Crystal, Case, Functional, Remark, "Ordinary component of the high-frequency dielectric tensor, E ⊥ c", ε∞ (E ∥ c)
Mg-V co-doped wurtzite AlN with 16.7% Mg and 8.33% V on the cation sites, "zero external stress, random alloy modelled by one Al36Mg8V4N48 SQS", r2SCAN, the same calculation in r2SCAN+rVV10 missed its lab check, 4.87, 5.13
Ca-Zr co-doped wurtzite AlN with 4.17% Ca and 4.17% Zr on the cation sites, "zero external stress, random alloy modelled by one Al44Ca2Zr2N48 SQS", LDA, the same calculation in r2SCAN+rVV10 missed its lab check, 4.73, 4.96
Li-B co-doped wurtzite ZnO with 8.33% Li and 8.33% B on the cation sites, "zero external stress, random alloy modelled by one Zn40Li4B4O48 SQS", LDA, the same calculation in r2SCAN+rVV10 missed its lab check, 4.44, 4.53
Mg-Ti co-doped wurtzite GaN with 8.33% Mg and 8.33% Ti on the cation sites, "zero external stress, random alloy modelled by one Ga40Mg4Ti4N48 SQS", LDA, the same calculation in r2SCAN+rVV10 missed its lab check, 5.96, 6.25
wurtzite AlN with Y on 4.17% of the cation sites, "stress-free, one quasi-random Al46Y2N48 cell", r²SCAN+rVV10, this method missed its lab check, 4.33, 4.50
wurtzite Al0.75Sc0.25N with O on 6.25% of the anion sites and compensating vacancies on 2.08% of the cation sites, "(0001) film at +2% biaxial strain, one quasi-random Al35Sc12N45O3 cell", PBEsol, the same calculation in r2SCAN+rVV10 missed its lab check, 5.10, 5.33
Mg-Zr co-doped wurtzite Al0.75Sc0.25N with 8.33% Mg and 8.33% Zr on the cation sites, "zero external stress, random alloy modelled by one Al28Sc12Zr4Mg4N48 SQS", HSE06, the same calculation in r2SCAN+rVV10 missed its lab check, 4.86, 5.12
wurtzite AlN with Zn on 16.7% of the cation sites and Hf on 16.7% of the cation sites, "(0001) film at -3% biaxial strain, one quasi-random Al32Zn8Hf8N48 cell", PBEsol, the same calculation in r2SCAN+rVV10 missed its lab check, 5.56, 5.84
wurtzite Ga0.75Sc0.25N doped with 8.33% In on the cation sites, "zero external stress, random alloy modelled by one Ga32Sc12In4N48 SQS", r2SCAN, the same calculation in r2SCAN+rVV10 missed its lab check, 5.77, 5.94
wurtzite AlN with Gd on 33.3% of the cation sites, "(0001) film at +2% biaxial strain, one quasi-random Al32Gd16N48 cell", r²SCAN+rVV10, this method missed its lab check, 5.44, 5.49
Zn-Hf co-doped wurtzite Al0.75Sc0.25N with 4.17% Zn and 4.17% Hf on the cation sites, "zero external stress, random alloy modelled by one Al32Sc12Hf2Zn2N48 SQS", PBEsol, the same calculation in r2SCAN+rVV10 missed its lab check, 5.43, 5.74
Zn-Zr co-doped wurtzite AlN with 16.7% Zn and 16.7% Zr on the cation sites, "(0001) film, -3% epitaxial strain, one Al32Zn8Zr8N48 SQS supercell", r²SCAN+rVV10, this method missed its lab check, 5.26, 5.47
Be-Sn co-doped wurtzite GaN with 12.5% Be and 12.5% Sn on the cation sites, "zero external stress, random alloy modelled by one Ga36Be6Sn6N48 SQS", r2SCAN, the same calculation in r2SCAN+rVV10 missed its lab check, 5.65, 5.88
Sr-Ge co-doped wurtzite GaN with 16.7% Sr and 16.7% Ge on the cation sites, "zero external stress, random alloy modelled by one Ga32Sr8Ge8N48 SQS", LDA, the same calculation in r2SCAN+rVV10 missed its lab check, 6.38, 6.48
Mg-Si co-doped wurtzite GaN with 16.7% Mg and 16.7% Si on the cation sites, "zero external stress, random alloy modelled by one Ga32Mg8Si8N48 SQS", r²SCAN+rVV10, this method missed its lab check, 5.03, 5.19
wurtzite-type Al0.75Sc0.25N containing Si at 6.25% of cation sites and charge-balancing cation vacancies at 2.08% of cation sites, "(0001) film, -2% epitaxial strain, one Al32Sc12Si3N48 SQS supercell", r2SCAN, the same calculation in r2SCAN+rVV10 missed its lab check, 4.76, 4.98
wurtzite AlN doped with 50% Ga on the cation sites, "zero external stress, random alloy modelled by one Al24Ga24N48 SQS", r2SCAN, the same calculation in r2SCAN+rVV10 missed its lab check, 4.72, 4.89
Ca-Zr co-doped wurtzite AlN with 8.33% Ca and 8.33% Zr on the cation sites, "(0001) film, -1% epitaxial strain, one Al40Ca4Zr4N48 SQS supercell", LDA, the same calculation in r2SCAN+rVV10 missed its lab check, 5.03, 5.29
Be-Si co-doped wurtzite AlN with 8.33% Be and 8.33% Si on the cation sites, "zero external stress, random alloy modelled by one Al40Be4Si4N48 SQS", r2SCAN, the same calculation in r2SCAN+rVV10 missed its lab check, 4.22, 4.43
Ca-Ta co-doped wurtzite GaN with 33.3% Ca and 16.7% Ta on the cation sites, "zero external stress, random alloy modelled by one Ga24Ca16Ta8N48 SQS", HSE06, the same calculation in r2SCAN+rVV10 missed its lab check, 5.30, 5.29
wurtzite Al0.67Sc0.33N with Zn on 2.08% of the cation sites and Ti on 2.08% of the cation sites, "stress-free, one quasi-random Al30Sc16TiZnN48 cell", r²SCAN+rVV10, this method missed its lab check, 5.09, 5.38
Ca-Zr co-doped wurtzite GaN with 8.33% Ca and 8.33% Zr on the cation sites, "(0001) film, -2% epitaxial strain, one Ga40Ca4Zr4N48 SQS supercell", PBEsol, the same calculation in r2SCAN+rVV10 missed its lab check, 6.15, 6.46
Ca-Sn co-doped wurtzite AlN with 12.5% Ca and 12.5% Sn on the cation sites, "zero external stress, random alloy modelled by one Al36Ca6Sn6N48 SQS", HSE06, the same calculation in r2SCAN+rVV10 missed its lab check, 4.57, 4.72
hexagonal wurtzite GaN with a cation-site Be fraction of 8.33% and an anion-site O fraction of 8.33%, "zero external stress, random alloy modelled by one Ga44Be4N44O4 SQS", r2SCAN, the same calculation in r2SCAN+rVV10 missed its lab check, 5.16, 5.30